First-principles data

Crystal, Space group, Case, Method, Remark, Result
cubic Y2O3, Ia-3, "defect pair of a silicon atom occupying an yttrium lattice site and a fluorine atom occupying an oxygen lattice site, q = +2, point group C1", PBEsol at r2SCAN's lattice, -, "interatomic distance d_Si–O from the defect Si, averaged over 4 adjacent O atoms 1.699 Å; interatomic distance d_F–Y from the defect F, averaged over 3 adjacent Y atoms 2.276 Å"
wurtzite ZnO, -, "defect pair of a silicon atom occupying a zinc lattice site and a copper atom occupying a zinc lattice site, q = +1, point group C1", HSE06 at r2SCAN's lattice, -, "interatomic distance d_Si–O from the defect Si, averaged over 4 adjacent O atoms 1.654 Å"
cubic In2O3, -, "defect pair of a silicon atom occupying an indium lattice site and a magnesium atom occupying an indium lattice site, q = 0, point group C1", HSE06 at r2SCAN's lattice, the structure may be metastable in r2SCAN; further local modes may be missing, "interatomic distance d_Si–O from the defect Si, averaged over 4 adjacent O atoms 1.685 Å; interatomic distance d_Mg–O from the defect Mg, averaged over 3 adjacent O atoms 2.103 Å"